DFT results

At the r²SCAN+rVV10 shifted to the HSE06 gap level, TcSO6F (space group P21/c) shows a long-wavelength index of refraction of 1.93, a high-frequency relative permittivity of 3.73, a n(589 nm) of 1.99, a static electronic birefringence of 0.287, a Δn(589 nm) of 0.328 and an Abbe no. of 20.

At the r²SCAN shifted to the HSE06 gap level, SrCaSiO4 (space group P21/m) shows a long-wavelength index of refraction of 1.69, a high-frequency relative permittivity of 2.87, a n(589 nm) of 1.71, a static electronic birefringence of 0.035, a Δn(589 nm) of 0.036 and an Abbe no. of 60.

According to r²SCAN shifted to the HSE06 gap, K2S3O6 (space group Pnma) has a long-wavelength index of refraction of 1.64, a high-frequency relative permittivity of 2.70, a n(589 nm) of 1.67, a static electronic birefringence of 0.103, a Δn(589 nm) of 0.114 and an Abbe no. of 44. In experiments on it, the refractive index is 1.5641 (K5_1 type, at 589 nm, middle principal value).

At the r²SCAN shifted to the HSE06 gap level, BiCuPtSe₃ (space group P2₁2₁2₁, no. 19) shows a long-wavelength index of refraction of 4.34, a high-frequency relative permittivity of 18.9, a n(589 nm) of 4.64, a static electronic birefringence of 0.281, a Δn(589 nm) of 0.270 and an absorption threshold for vertical transitions at α = 1 μm⁻¹ of 1.10 eV.

At the r²SCAN shifted to the HSE06 gap level, Sr₂CuO₂(CO₃) (space group I4/m, no. 87) shows a long-wavelength index of refraction of 1.94, a high-frequency relative permittivity of 3.78, a n(589 nm) of 2.05, a static electronic birefringence of 0.269, a Δn(589 nm) of 0.395 and an Abbe no. of 9.4.

At the r²SCAN+rVV10 shifted to the HSE06 gap level, C₁₂H₁₅ClN₂O₅ (space group P1̄, no. 2) shows a long-wavelength index of refraction of 1.76, a high-frequency relative permittivity of 3.10, a n(589 nm) of 1.81, a static electronic birefringence of 0.473, a Δn(589 nm) of 0.549 and an Abbe no. of 20.

At the r²SCAN+rVV10 shifted to the HSE06 gap level, C12H8O10P2W2 (space group P-1) shows a long-wavelength index of refraction of 2.08, a high-frequency relative permittivity of 4.31, a n(589 nm) of 2.22, a static electronic birefringence of 0.137, a Δn(589 nm) of 0.176 and an Abbe no. of 9.7.

According to r²SCAN shifted to the HSE06 gap, Nd₂Mo₄O₁₅ (space group P1̄, no. 2) has a long-wavelength index of refraction of 2.02, a high-frequency relative permittivity of 4.08, a n(589 nm) of 2.07, a static electronic birefringence of 0.053, a Δn(589 nm) of 0.055 and an Abbe no. of 27.

According to r²SCAN shifted to the HSE06 gap, Ga₃AsS₃ (space group Cm, no. 8) has a long-wavelength index of refraction of 2.54, a high-frequency relative permittivity of 6.44, a n(589 nm) of 2.73, a static electronic birefringence of 0.017, a Δn(589 nm) of 0.030 and an absorption threshold for vertical transitions at α = 1 μm⁻¹ of 2.50 eV.

According to r²SCAN shifted to the HSE06 gap, alpha-lanthanum scandium borate has a long-wavelength index of refraction of 1.80, a high-frequency relative permittivity of 3.22, a n(589 nm) of 1.82, a static electronic birefringence of 0.071, a Δn(589 nm) of 0.074 and an Abbe no. of 53. In the lab, LaSc3(BO3)4 (phase not stated) shows a refractive index of 1.828 (single crystal, at 1000 nm, along z).

At the r²SCAN+rVV10 shifted to the HSE06 gap level, C₁₆H₁₀N₄O₄ (space group P1̄, no. 2) shows a long-wavelength index of refraction of 1.77, a high-frequency relative permittivity of 3.14, a n(589 nm) of 1.83, a static electronic birefringence of 0.356, a Δn(589 nm) of 0.407 and an Abbe no. of 18.

At the r²SCAN shifted to the HSE06 gap level, Cu₂P₇ (space group C2/m, no. 12) shows a long-wavelength index of refraction of 3.46, a high-frequency relative permittivity of 12.0, a n(589 nm) of 4.34, a static electronic birefringence of 0.052, a Δn(589 nm) of 0.174 and an absorption threshold for vertical transitions at α = 1 μm⁻¹ of 1.83 eV.

At the r²SCAN+rVV10 shifted to the HSE06 gap level, C₉H₂₄Ga₂N₂ (space group P2/c, no. 13) shows a long-wavelength index of refraction of 1.63, a high-frequency relative permittivity of 2.67, a n(589 nm) of 1.65, a static electronic birefringence of 0.019, a Δn(589 nm) of 0.022 and an Abbe no. of 51.

According to r²SCAN shifted to the HSE06 gap, ZrPtPb (space group F4̄3m, no. 216) has a long-wavelength index of refraction of 4.09, a high-frequency relative permittivity of 16.7, a n(589 nm) of 5.72, an absorption threshold for vertical transitions at α = 1 μm⁻¹ of 2.05 eV, a computed optical absorption onset relative to Eg of 0.95 eV and an absorption threshold for vertical transitions at α = 10 μm⁻¹ of 2.20 eV.

At the r²SCAN+rVV10 shifted to the HSE06 gap level, Sr₃P₂F (space group C2/c, no. 15) shows a long-wavelength index of refraction of 2.42, a high-frequency relative permittivity of 5.88, a n(589 nm) of 2.75, a static electronic birefringence of 0.179, a Δn(589 nm) of 0.286 and an absorption threshold for vertical transitions at α = 1 μm⁻¹ of 2.23 eV.

According to r²SCAN shifted to the HSE06 gap, LN (space group C2/m, no. 12) has a long-wavelength index of refraction of 2.01, a high-frequency relative permittivity of 4.06, a n(589 nm) of 2.06, a static electronic birefringence of 0.142, a Δn(589 nm) of 0.158 and an Abbe no. of 30. When LiNbO3 (R3c) is measured, the refractive index is 2.15 (at 1300 nm), the electronic permittivity is 4.5 (single crystal, at 1060 nm, square of refractive index at 1.06 um) and the size of the birefringence is 0.086 (single crystal, at 633 nm).